Simulation summary

Interstitial H (charge 0; as H on metal; nearest metals Zn at 1.6 Å, Ga at 2.5 Å, Zn at 2.8 Å, Ga at 3.0 Å and In at 3.2 Å) in amorphous 1:3:2 indium-gallium-zinc oxide was studied in HSE06 on r²SCAN geometries (remark: not checked against measurements; a learned potential made the glass; the structure isn't a minimum in HSE06; this form is never the stable one in HSE06), where its rms EPR linewidth ΔB_rms (whole pattern, In, Ga and H hyperfine structure) equals 16.7 mT, its rms width of the whole ESR spectrum from In, Ga and H hyperfine coupling with the dominant nucleus omitted equals 3.2 mT and its participation ratio P of the spin distribution (~170-atom cell, whole cell = 1) equals 0.034.
An O vacancy (charge +1; the missing O was bonded to 2 In and 1 Ga; nearest metals In at 2.0 Å, In at 3.0 Å, Ga at 3.1 Å, Ga at 3.2 Å and Ga at 3.3 Å) in non-crystalline In-Ga oxide of metal composition In:Ga = 1:1 was studied in HSE06 on r²SCAN geometries (remark: not checked against measurements; a learned potential made the glass; this form is never the stable one in HSE06), where its rms EPR linewidth ΔB_rms (whole pattern, In, Ga and H hyperfine structure) equals 787.4 mT, its rms width of the whole ESR spectrum from In, Ga and H hyperfine coupling with the dominant nucleus omitted equals 16.3 mT and its participation ratio P of the spin distribution (~180-atom cell, whole cell = 1) equals 0.017.
An O vacancy holding one H (charge 0; as H on metal; the missing O was bonded to 2 Ga and 1 Zn; nearest metals Ga at 1.9 Å, Zn at 2.5 Å, Ga at 2.9 Å, Ga at 3.0 Å and In at 3.6 Å) in amorphous InGaZnO4 was studied in HSE06 on r²SCAN geometries (remark: not checked against measurements; a learned potential made the glass; this form is never the stable one in HSE06), where its rms EPR linewidth ΔB_rms (whole pattern, In, Ga and H hyperfine structure) equals 88.3 mT, its rms width of the whole ESR spectrum from In, Ga and H hyperfine coupling with the dominant nucleus omitted equals 4.9 mT and its participation ratio P of the spin distribution (~170-atom cell, whole cell = 1) equals 0.031.
Within r2SCAN meta-GGA, an O vacancy (charge +1) in non-crystalline In-Zn oxide of metal composition In:Zn = 1:1 (remark: not checked against measurements; a learned potential made the glass; such forms are almost never the stable ones; most sites may ionize in a larger cell; some sites aren't minima in HSE06) is found to have an rms width of the whole ESR spectrum from In, Ga and H hyperfine splittings (mean of 17 sites) of 239.7 mT, a minimum standard deviation of the full EPR spectrum due to In, Ga and H hyperfine coupling among 17 sites of 18.0 mT, a largest overall EPR linewidth (standard deviation) from In, Ga and H hyperfine interactions across 17 sites of 507.2 mT and a 1σ scatter over 17 sites in the square root of the second central moment of the full ESR spectrum from In, Ga and H hyperfine splittings of 146.2 mT.
Within r2SCAN meta-GGA, an O vacancy (charge +1; the missing O was bonded to 4 Ga; nearest metals Ga at 1.7 Å, Ga at 2.1 Å, Ga at 2.2 Å, Ga at 2.3 Å and Ga at 3.3 Å) in amorphous Ga2O3 (a-Ga2O3) (remark: not checked against measurements; a learned potential made the glass; this form is never the stable one in HSE06) is found to have an rms EPR linewidth ΔB_rms (whole pattern, In, Ga and H hyperfine structure) of 106.3 mT, an rms width of the whole ESR spectrum from In, Ga and H hyperfine coupling with the dominant nucleus omitted of 8.1 mT and a participation ratio P of the spin distribution (~180-atom cell, whole cell = 1) of 0.030.
Within LAK on r²SCAN geometries, an O vacancy (charge +1; the missing O was bonded to 1 In, 1 Ga and 2 Zn; nearest metals Zn at 1.7 Å, Zn at 2.0 Å, In at 2.3 Å, Ga at 2.9 Å and Ga at 3.7 Å) in amorphous 1:1:2 indium-gallium-zinc oxide (remark: not checked against measurements; a learned potential made the glass; this form is never the stable one in HSE06) is found to have an rms EPR linewidth ΔB_rms (whole pattern, In, Ga and H hyperfine structure) of 10.5 mT, an rms width of the whole ESR spectrum from In, Ga and H hyperfine coupling with the dominant nucleus omitted of 8.4 mT and a participation ratio P of the spin distribution (~160-atom cell, whole cell = 1) of 0.057.
An O vacancy (charge +1; the missing O was bonded to 2 Ga and 1 Zn; nearest metals Ga at 1.5 Å, Zn at 2.3 Å, Ga at 2.4 Å, Ga at 3.0 Å and Zn at 3.5 Å) in non-crystalline Ga-Zn oxide of metal composition Ga:Zn = 5:1 was studied in r2SCAN meta-GGA (remark: not checked against measurements; a learned potential made the glass; this form is never the stable one in HSE06), where its rms EPR linewidth ΔB_rms (whole pattern, In, Ga and H hyperfine structure) equals 112.0 mT, its rms width of the whole ESR spectrum from In, Ga and H hyperfine coupling with the dominant nucleus omitted equals 3.0 mT and its participation ratio P of the spin distribution (~170-atom cell, whole cell = 1) equals 0.025.
Within LAK on r²SCAN geometries, an O vacancy holding one H (charge 0; as H on metal; the missing O was bonded to 1 Ga and 2 Zn; nearest metals Ga at 1.6 Å, Zn at 2.1 Å, Zn at 2.9 Å, Zn at 3.1 Å and Zn at 3.5 Å) in non-crystalline Ga-Zn oxide of metal composition Ga:Zn = 1:5 (remark: not checked against measurements; a learned potential made the glass; this form is never the stable one in HSE06) is found to have an rms EPR linewidth ΔB_rms (whole pattern, In, Ga and H hyperfine structure) of 1.2 mT, an rms width of the whole ESR spectrum from In, Ga and H hyperfine coupling with the dominant nucleus omitted of 0.6 mT and a participation ratio P of the spin distribution (~150-atom cell, whole cell = 1) of 0.051.
Within HSE06 on r²SCAN geometries, interstitial H (charge 0; as H on metal; nearest metals Zn at 1.7 Å, Zn at 1.8 Å, Ga at 3.1 Å, Ga at 3.2 Å and Zn at 3.7 Å) in amorphous In-Ga-Zn oxide (In:Ga:Zn = 1:1:4) (remark: not checked against measurements; a learned potential made the glass; the structure isn't a minimum in HSE06; this form is never the stable one in HSE06) is found to have an rms EPR linewidth ΔB_rms (whole pattern, In, Ga and H hyperfine structure) of 13.5 mT, an rms width of the whole ESR spectrum from In, Ga and H hyperfine coupling with the dominant nucleus omitted of 2.6 mT and a participation ratio P of the spin distribution (~160-atom cell, whole cell = 1) of 0.038.
An O vacancy holding two H (charge +1; as H2; the missing O was bonded to 2 Ga and 2 Zn; nearest metals Ga at 1.9 Å, Zn at 2.4 Å, Zn at 3.0 Å, Zn at 3.0 Å and Ga at 3.1 Å) in amorphous Ga-Zn oxide (Ga:Zn = 1:1) was studied in HSE06 on r²SCAN geometries (remark: not checked against measurements; a learned potential made the glass; this form is never the stable one in HSE06), where its rms EPR linewidth ΔB_rms (whole pattern, In, Ga and H hyperfine structure) equals 56.5 mT, its rms width of the whole ESR spectrum from In, Ga and H hyperfine coupling with the dominant nucleus omitted equals 10.6 mT and its participation ratio P of the spin distribution (~160-atom cell, whole cell = 1) equals 0.040.
Within LAK on r²SCAN geometries, an O vacancy (charge +1; the missing O was bonded to 3 In and 1 Zn; nearest metals In at 1.4 Å, In at 2.5 Å, In at 2.6 Å, Zn at 2.6 Å and Zn at 3.6 Å) in amorphous 2:1:1 indium-gallium-zinc oxide (remark: not checked against measurements; a learned potential made the glass; it may ionize in a larger cell; this form is never the stable one in HSE06) is found to have an rms EPR linewidth ΔB_rms (whole pattern, In, Ga and H hyperfine structure) of 419.1 mT, an rms width of the whole ESR spectrum from In, Ga and H hyperfine coupling with the dominant nucleus omitted of 55.0 mT and a participation ratio P of the spin distribution (~170-atom cell, whole cell = 1) of 0.063.
An O vacancy (charge +1; the missing O was bonded to 3 In and 1 Ga; nearest metals In at 1.9 Å, Ga at 2.0 Å, In at 2.7 Å, In at 2.7 Å and In at 3.6 Å) in amorphous 3:1:1 indium-gallium-zinc oxide was studied in HSE06 on r²SCAN geometries (remark: not checked against measurements; a learned potential made the glass; this form is never the stable one in HSE06), where its rms EPR linewidth ΔB_rms (whole pattern, In, Ga and H hyperfine structure) equals 262.9 mT, its rms width of the whole ESR spectrum from In, Ga and H hyperfine coupling with the dominant nucleus omitted equals 22.8 mT and its participation ratio P of the spin distribution (~170-atom cell, whole cell = 1) equals 0.050.
An O vacancy (charge +1; the missing O was bonded to 3 Ga; nearest metals Ga at 1.7 Å, Ga at 1.9 Å, Ga at 2.2 Å, Ga at 3.4 Å and Ga at 3.5 Å) in non-crystalline In-Ga oxide of metal composition In:Ga = 1:5 was studied in r2SCAN meta-GGA (remark: not checked against measurements; a learned potential made the glass; this form is never the stable one in HSE06), where its rms EPR linewidth ΔB_rms (whole pattern, In, Ga and H hyperfine structure) equals 65.0 mT, its rms width of the whole ESR spectrum from In, Ga and H hyperfine coupling with the dominant nucleus omitted equals 40.1 mT and its participation ratio P of the spin distribution (~180-atom cell, whole cell = 1) equals 0.042.
An O vacancy (charge +1; the missing O was bonded to 2 In and 2 Ga; nearest metals Ga at 1.8 Å, In at 2.1 Å, In at 2.2 Å, Ga at 2.5 Å and Ga at 3.8 Å) in non-crystalline In-Ga oxide of metal composition In:Ga = 1:2 was studied in r2SCAN meta-GGA (remark: not checked against measurements; a learned potential made the glass; this form is never the stable one in HSE06), where its rms EPR linewidth ΔB_rms (whole pattern, In, Ga and H hyperfine structure) equals 68.1 mT, its rms width of the whole ESR spectrum from In, Ga and H hyperfine coupling with the dominant nucleus omitted equals 32.5 mT and its participation ratio P of the spin distribution (~180-atom cell, whole cell = 1) equals 0.043.
An O vacancy (charge +1; the missing O was bonded to 1 In, 1 Ga and 2 Zn; nearest metals Ga at 1.6 Å, In at 2.1 Å, Zn at 2.2 Å, Zn at 2.9 Å and Zn at 2.9 Å) in amorphous 5:1:6 indium-gallium-zinc oxide was studied in LAK on r²SCAN geometries (remark: not checked against measurements; a learned potential made the glass; it may ionize in a larger cell; this form is never the stable one in HSE06), where its rms EPR linewidth ΔB_rms (whole pattern, In, Ga and H hyperfine structure) equals 134.2 mT, its rms width of the whole ESR spectrum from In, Ga and H hyperfine coupling with the dominant nucleus omitted equals 31.5 mT and its participation ratio P of the spin distribution (~160-atom cell, whole cell = 1) equals 0.062.
Within LAK on r²SCAN geometries, an O vacancy (charge +1; the missing O was bonded to 1 Ga and 3 Zn; nearest metals Ga at 1.8 Å, Zn at 1.9 Å, Zn at 2.4 Å, Zn at 2.4 Å and Zn at 3.3 Å) in amorphous 2:1:3 indium-gallium-zinc oxide (remark: not checked against measurements; a learned potential made the glass; it may ionize in a larger cell; this form is never the stable one in HSE06) is found to have an rms EPR linewidth ΔB_rms (whole pattern, In, Ga and H hyperfine structure) of 39.1 mT, an rms width of the whole ESR spectrum from In, Ga and H hyperfine coupling with the dominant nucleus omitted of 11.2 mT and a participation ratio P of the spin distribution (~160-atom cell, whole cell = 1) of 0.065.